Computed values

| Compound | Symmetry | System | Theory | Remark | Result |
|---|---|---|---|---|---|
| PdRuF₆ | R3̄, rhombohedral | Fe-on-Ru substitution, 1 of 4 replaced | r²SCAN+rVV10 | - | density of states within about 0.4 eV of the Fermi energy 0.199 states/eV per atom; spin polarization around the Fermi energy -96.00 %; net spin magnetisation per cell 4 μ_B; maximum site-projected spin moment 4.090 μ_B |
| Zr₃SnN | Cmcm, orthorhombic | C-on-N substitution, 1 of 6 replaced | N12 | - | density of states within about 0.4 eV of the Fermi energy 0.509 states/eV per atom |
| Pt₄Pd₄Bi | I4/mmm, tetragonal | neutral missing Pd atom, 27 atoms/cell | r2SCAN | - | density of states within about 0.4 eV of the Fermi energy 0.924 states/eV per atom |
| Ta4Nb4AsP7 | Cm | Hf substituting for Ta (site 2 of 4), 1 in 8 | r2SCAN | - | density of states within about 0.4 eV of the Fermi energy 0.291 states/eV per atom |
| ZrCuGe | Pnma | Sc substituting for Zr, 1 in 8 | LDA | - | density of states within about 0.4 eV of the Fermi energy 0.453 states/eV per atom |
| ζ′-Au₅Sn | - | Pb-on-Au substitution (next to 9 Au and 3 Sn), 1 of 20 replaced | HSE06 | doubtful | density of states within about 0.4 eV of the Fermi energy 0.241 states/eV per atom |
| Ti₄AgCu₃Al₄ | Amm2, orthorhombic | neutral missing Al atom (next to 1 Ag, 2 Al, 3 Cu and 6 Ti), 36 atoms/cell | r²SCAN+rVV10 | - | density of states within about 0.4 eV of the Fermi energy 0.550 states/eV per atom; spin polarization around the Fermi energy 1.78 %; maximum site-projected spin moment 1.228 μ_B |
| La6Ge2AsTe3 | P-1 | - | r²SCAN+D3(BJ)-ATM | - | density of states within about 0.4 eV of the Fermi energy 0.262 states/eV per atom |
| LaAg₂Zn | R3̄m, rhombohedral | neutral Zn on the La site, 32 atoms/cell | r²SCAN+D3(BJ) | - | density of states within about 0.4 eV of the Fermi energy 0.550 states/eV per atom |
| Fe₂CoCuN | P4/mmm, tetragonal | P-on-N substitution, 1 of 8 replaced | r2SCAN | - | density of states within about 0.4 eV of the Fermi energy 0.662 states/eV per atom; spin polarization around the Fermi energy -61.13 %; net spin magnetisation per cell 50.65 μ_B; maximum site-projected spin moment 2.697 μ_B |
| Sn4S5 | I4/m | neutral H interstitial, 36-atom cell | r2SCAN | - | density of states within about 0.4 eV of the Fermi energy 0.340 states/eV per atom |
| Y₂PTe | R3m, rhombohedral | S-on-P substitution, 25% S doping | LDA | - | density of states within about 0.4 eV of the Fermi energy 0.427 states/eV per atom |
| TiPtSe3Te | P3m1 | - | optB88-vdW | - | density of states within about 0.4 eV of the Fermi energy 0.505 states/eV per atom |
| PdBr₂ | P4₂/mnm, tetragonal | Se-on-Br substitution, 6.25% Se doping | HSE06 | - | density of states within about 0.4 eV of the Fermi energy 0.215 states/eV per atom |
| RuNiCu₈Al₂ | P3m1, trigonal | Au-on-Ni substitution, 1 of 4 replaced | optB88-vdW | - | density of states within about 0.4 eV of the Fermi energy 0.524 states/eV per atom |
| HfNb2TiO8 | Pm | neutral Nb vacancy (site 2 of 2), 24-atom cell | HSE06 | - | density of states within about 0.4 eV of the Fermi energy 0.360 states/eV per atom |
| Nb₅Se₄ | I4/m, tetragonal | Br-on-Se substitution, 1 of 12 replaced | LDA | - | density of states within about 0.4 eV of the Fermi energy 0.596 states/eV per atom |
| BaSrPdAg₃Ga₄ | I2₁2₁2₁, orthorhombic | - | PBEsol | - | density of states within about 0.4 eV of the Fermi energy 0.544 states/eV per atom; Ba₂PdAg₃Ga₄–Sr₂PdAg₃Ga₄ mixing energy (P4̄m2 endmembers as reference) -0.132 meV/atom |
| W₄Cr₅ | I4/mmm, tetragonal | - | r2SCAN | - | density of states within about 0.4 eV of the Fermi energy 0.633 states/eV per atom |
| AgSn2Sb | R-3m | Bi substituting for Sn, 1 in 14 | BEEF-vdW | - | density of states within about 0.4 eV of the Fermi energy 0.455 states/eV per atom |
| Cu3AsS4 | P-43m | Sb substituting for S, 1 in 16 | LDA | - | density of states within about 0.4 eV of the Fermi energy 0.397 states/eV per atom |
| Ti3Fe4P4 | Immm | Mo substituting for Ti (6-fold site), 1 in 9 | r2SCAN | - | density of states within about 0.4 eV of the Fermi energy 0.607 states/eV per atom |
| Hf₂NbSnS₈ | P2/m, monoclinic | - | r²SCAN+D3(BJ) | - | density of states within about 0.4 eV of the Fermi energy 0.268 states/eV per atom |
| MgCu2-type BaPt₂ | - | Fe-on-Pt substitution, 1 of 16 replaced | PBEsol | - | density of states within about 0.4 eV of the Fermi energy 0.557 states/eV per atom; spin polarization around the Fermi energy -18.17 %; net spin magnetisation per cell 2.431 μ_B; maximum site-projected spin moment 2.729 μ_B |